At the r²SCAN level, CaPdAu2 (space group P4/mmm, #123) shows a resistivity times mean free path along worst axis of 23.0 ×10⁻¹⁶ Ω m².

According to r²SCAN, HfZnGe (space group P4/nmm, #129) has a resistivity times mean free path along worst axis of 24.6 ×10⁻¹⁶ Ω m².